Simulation summary

| Crystal | Case | Theory | Remark | Result |
|---|---|---|---|---|
| bare TiN(100) | H2O adsorbed on a full inhibitor layer of butanal (bound by butanal → C4H7O* + ½ H2; 5.6 per nm²), 1.78 nm² cell, gas at 10 Pa | transition-state theory on optB88-vdW//r²SCAN+rVV10 | r2SCAN+rVV10 missed its lab check on layers' densities and losses; includes a rearrangement of the surface | log10 of the equilibrium fractional coverage by the intact molecule at 250 °C, ignoring reactions -2.6 |
| model Ru native oxide: disordered RuO2 overlayer on Ru(0001), 3.8 OH per nm² | reaction MoCl5 → MoCl4* + Cl* at a full inhibitor layer of aniline (bound by aniline + OH* → C6H6N* + H2O; 3.8 per nm²), in-plane cell area 1.57 nm² | rev-vdW-DF2//r²SCAN+rVV10 | not checked against measurements; its electronic state is in doubt; one patch of a glass that a learned potential made | reaction energy from the separated reactants to the adsorbed products -0.53 eV |
| bare Co(0001) | reaction Ru(PhEt)(Et-chd) → Ru(PhEt)* + Et-chd* (Ru(PhEt)(Et-chd) = (1-ethyl-1,4-cyclohexadiene)(ethylbenzene)ruthenium), 1.47 nm² cell, gas at 10 Pa | transition-state theory on rev-vdW-DF2//r²SCAN+rVV10 | this method missed its lab check on sticking probabilities; from a constrained structure, not a true saddle; with estimated vibrations | log10(k_−1/s⁻¹) for the reverse step at 250 °C -10.4; log10 of the reactive sticking probability at 250 °C 0.0 |
| aminated monoclinic HfO2(001) surface with 3.8 NH2 and 3.8 OH groups per nm² (all in bridging sites) | reaction [C4H9S]* + HfCl4 → Cl* + [C4H9S]HfCl3 at a full inhibitor layer of butanethiol (bound by BuSH + NH2* → C4H9S* + NH3; 3.8 per nm²), in-plane cell area 1.06 nm² | r²SCAN+rVV10 | not checked against measurements; the slab has a lower form | ΔE_rxn (separated reactants → separated products) 0.75 eV |
| (110)-oriented silicon terminated with one hydrogen per topmost surface atom | reaction Si3H8 → SiH2(SiH3)* + SiH3* (opening one of the surface's Si-Si bonds), in-plane cell area 1.25 nm², pressure of the gas 10 Pa | transition-state theory on r²SCAN+rVV10 | this method missed its lab check on sticking probabilities; with estimated vibrations | log10 of the net turnover frequency in s⁻¹ at 150 °C, neglecting competing reactions -33.6; log10 of the net turnover frequency in s⁻¹ at 250 °C, neglecting competing reactions -27.3; log10 of the net turnover frequency in s⁻¹ at 350 °C, neglecting competing reactions -23.0; log10 of the net turnover frequency in s⁻¹ at 450 °C, neglecting competing reactions -19.9 |
| wz-CoO(0001) with 5.7 bridging OH nm⁻², as a model of the native oxide on cobalt | reaction O-H* + Ru(tmm)(CO)3 → O-Ru(CO)3(tmm·H)* (Ru(tmm)(CO)3 = tricarbonyl(trimethylenemethane)ruthenium) at a full inhibitor layer of butylphosphonic acid (bound by BuPO3H2 → PC4H10O3* + H*; 2.8 per nm²), in-plane cell area 1.40 nm² | r²SCAN+rVV10 | not checked against measurements; a higher saddle may lie on the way; a surface atom is drawn up, over an unknown barrier; an unconfirmed saddle; other bonds change too; the true top may be higher | transition-state level, with the zero of energy at the separated reactants 0.39 eV; activation energy from the adsorbed state 1.01 eV; E_TS(inhibited) − E_TS(uninhibited), each at its best site 0.19 eV |
| amorphous MoO3 with an OH density of 4.1 nm⁻², as a model of native Mo oxide | reaction O-H* + MoO2Cl2 → O-MoO2Cl* + HCl at a full inhibitor layer of ethanol (bound by EtOH + OH* → C2H5O* + H2O; 3.4 per nm²), less one molecule per cell,, in-plane cell area 1.46 nm² | rev-vdW-DF2//r²SCAN+rVV10 | not checked against measurements; from a constrained structure, not a true saddle; one patch of a glass that a learned potential made | transition-state level, with the zero of energy at the separated reactants 0.02 eV; activation energy from the adsorbed state 0.72 eV; E_TS(inhibited) − E_TS(uninhibited), each at its best site -0.14 eV |
| amorphous WO3 with 4.1 OH·nm⁻² representing the native oxide on tungsten, following the surface reaction O-H* + MoOF4 → O-MoOF3* + HF | reaction MoOF3* + H2 → MoHOF2* + HF, in-plane cell area 1.46 nm², pressure of the gas 10 Pa | transition-state theory on ωB97M-V//r²SCAN+rVV10 | not checked against measurements; one patch of a glass that a learned potential made; the precursor's own reaction is doubtful | Arrhenius activation energy of the surface reaction starting from the adsorbed state at 250 °C 1.52 eV; log10 of the forward rate constant from the adsorbed state (s⁻¹) at 250 °C -4.4; log10(k_−1/s⁻¹) for the reverse step at 250 °C 8.8; activation energy from the local Arrhenius slope for gaseous product desorption at 250 °C 0.27 eV; log10 of the desorption rate constant of the gaseous product in s⁻¹ at 250 °C 12.6; log10 of the reactive sticking probability at 250 °C -17.6 |
| bare Ru(0001) | reaction CoCp2 → C10H9Co* + H* (by C-H scission; CoCp2 = bis(cyclopentadienyl)cobalt) at a full inhibitor layer of (dimethylamino)trimethylsilane (bound by SiMe3(NMe2) → SiC5H14N* + ½ H2; 1.9 per nm²), less one molecule per cell,, 1.57 nm² cell | rev-vdW-DF2//r²SCAN+rVV10 | not checked against measurements; an unconfirmed saddle | transition-state level, with the zero of energy at the separated reactants -1.08 eV; activation energy from the adsorbed state 0.26 eV; E_TS(inhibited) − E_TS(uninhibited), each at its best site 0.35 eV |
| pristine Cu(111) | reaction Ru(EtCp)2 → C14H17Ru* + H* (by C-H scission; Ru(EtCp)2 = bis(ethylcyclopentadienyl)ruthenium) at a full inhibitor layer of 1,2,4-triazole (bound by triazole → C2H2N3* + ½ H2; 5.4 per nm²), in-plane cell area 1.48 nm² | rev-vdW-DF2//r²SCAN+rVV10 | not checked against measurements; the inhibitors move aside, over an unknown barrier | reaction energy from the separated reactants to the adsorbed products 0.72 eV |
| a-Al2O3 with a surface OH coverage of 7.2 per nm² | reaction O-[C3H9Si]* + MoO2(acac)2 → O-MoO(acac)2(O[C3H9Si])* (MoO2(acac)2 = bis(acetylacetonato)dioxomolybdenum) at a full inhibitor layer of (dimethylamino)trimethylsilane (bound by SiMe3(NMe2) + H* → SiC3H9* + C2H7N; 2.7 per nm²), less one molecule per cell,, in-plane cell area 1.11 nm² | optB88-vdW//r²SCAN+rVV10 | not checked against measurements; one patch of a glass that a learned potential made; the slab has a lower form | reaction energy from the separated reactants to the adsorbed products -1.40 eV |
| pristine W(110) | reaction [C6H5N]H* + AlEt3 → [C6H5N]AlEt2* + C2H6 (AlEt3 = triethylaluminium) at a full inhibitor layer of aniline (bound by aniline → C6H6N* + ½ H2; 2.7 per nm²), in-plane cell area 1.48 nm² | r²SCAN+rVV10 | - | TS bond length of the reacting H–C pair 1.52 Å; TS bond length of the reacting Al–N pair 1.95 Å; TS bond length of the reacting N–H pair 1.34 Å; TS bond length of the reacting Al–C pair 2.17 Å |
| hydroxylated hexagonal La2O3(0001) (10.0 OH/nm²) | MoO2Cl2 adsorbed on a full inhibitor layer of butanethiol (bound by BuSH + OH* → C4H9S* + H2O; 5.8 per nm²), less one molecule per cell,, in-plane cell area 1.20 nm² | r²SCAN+rVV10 | not checked against measurements; the slab has a lower form; the surface has many forms, and lower ones may exist | E_ads of the molecule (negative = bound) -0.52 eV |
| a-SiO2 with a surface OH coverage of 4.1 per nm² | reaction O-H* + Y(MeCp)3 → O-Y(MeCp)2* + MeCpH (Y(MeCp)3 = tris(methylcyclopentadienyl)yttrium), in-plane cell area 1.45 nm² | r²SCAN+rVV10 | one patch of a glass that a learned potential made; the slab has a lower form | zero-point correction to the activation energy measured from the separated reactants -0.08 eV |
| pristine Pt(111) | reaction Ru(cymene)(chd) → Ru(chd)* + cymene* (Ru(cymene)(chd) = (1,3-cyclohexadiene)(p-cymene)ruthenium), in-plane cell area 1.07 nm² | rev-vdW-DF2//r²SCAN+rVV10 | r2SCAN+rVV10 missed its lab check on barriers; from a constrained structure, not a true saddle; its electronic state is in doubt | transition-state level, with the zero of energy at the separated reactants -2.06 eV |
| OH-passivated 4H-SiC(0001) (one Si–OH bond per topmost Si) | reaction O-H* + Hf(MeCp)2Me(OMe) → O-Hf(MeCp)2(OMe)* + CH4 (Hf(MeCp)2Me(OMe) = methoxo(methyl)bis(methylcyclopentadienyl)hafnium), in-plane cell area 0.98 nm² | r²SCAN+rVV10 | on the hexagonally stacked one of this polytype's two terraces | newly formed Hf-O bond length in the product 2.11 Å |